DFT results

formula  space group  system  theory  calculated Eg [eV]
CaMgCuS3  P-62m  -  PBE  0.0
TiSi2O6  C222  (001) in-plane biaxial strain of +2%, no out-of-plane cell relaxation  PBE0  6.3